Within DFT (PBEsol), Mn substituting for Al at the (112)[1-10] symmetric tilt grain boundary in θ-CuAl2 (1.21 solute atoms per nm²) (remark: not checked against measurements; may include another fault beside the boundary; a lower structure may exist) is found to have a minimum E$_{seg}$ with respect to an equivalent bulk CuAl$_2$ site (negative if bound) of -0.53 eV.